HSE06 gives LiY2AuO2Te2 (space group P-4m2) (+1.6% strain applied along the [100] axis) a theoretical minimum vertical band gap of 2.004 eV, a total energy per atom referenced to zero strain of 1.822 meV/atom and a uniaxial tensile stress (negative in compression) of 1.841 GPa. HSE06 predicts that CsSnGaCl6 (space group P312) has a theoretical minimum vertical band gap of 4.060 eV. HSE06 gives Sr2AsCl (space group R-3m) (+1% (0001) biaxial strain) a theoretical minimum vertical band gap of 2.061 eV. HSE06 gives CuScGeS4 (space group I-4) a theoretical minimum vertical band gap of 2.970 eV. PBEsol gives Cu2ScGaSe4 (space group I-42m) a theoretical minimum vertical band gap of 0.875 eV. PBEsol+SOC gives RbHS (space group P21/m) (-0.75% (010) biaxial strain) a theoretical minimum vertical band gap of 2.991 eV. r2SCAN predicts that MgAl2SnO6 (space group R3) has a theoretical minimum vertical band gap of 4.197 eV. DSH predicts that HfPbO4 (space group Cmmm) (using the HfSnO4 cell parameters) has a theoretical minimum vertical band gap of 4.033 eV.